compound  space group  theory  remark  alloy formation enthalpy from the Cm parent compounds WMoO₄ and NbMoO₄ [meV/atom]
NbWMo₂O₈  P1  PET-OMat-S (machine-learned potential)  doubtful: it includes the strain energy of another functional's geometry  -13.89